{"formula": "wolframite-type MgWO4", "case": "substitutional bromine impurity at the oxygen site (BrO) (next to 1 W), on 1 of 16 sublattice sites", "xc": "r²SCAN+D3(BJ)", "total magnetization of the cell [Bohr magnetons]": 1}
{"formula": "Zr7C2N5", "sg": "C2/m", "case": "neutral N vacancy (site 1 of 3), 42-atom cell", "xc": "HSE06 hybrid DFT", "N(E) within ~0.4 eV of E_F [states/eV per atom]": 0.221}
{"formula": "ZrTaN3", "sg": "Pnma", "case": "Ru substituting for Ta, 1 in 8", "xc": "r²SCAN+D3(BJ)-ATM", "total magnetization of the cell [Bohr magnetons]": 0.956, "highest spin moment of any atom [Bohr magnetons]": 0.429}
{"formula": "Ba2Sr2RhAu", "sg": "No. 115", "xc": "r2SCAN meta-GGA", "theoretical density [g/cm3]": 5.600, "mean nearest-neighbour distance [Å]": 3.143, "unit-cell parameter a [Å]": 5.357, "c lattice constant [Å]": 7.746, "mean separation ⟨d⟩ between strontium and its 10 closest neighbors [Å]": 3.632, "mean separation ⟨d⟩ between barium and its 10 closest neighbors [Å]": 3.636}